DFT results

CsRbCd2Br6 [Fm-3m] was studied in PBE (remark: doubtful: it includes the strain energy of another functional's geometry), where its enthalpy of mixing ΔH_mix from the Pm-3m end members CsCdBr3 and RbCdBr3 equals 0.397 meV/atom.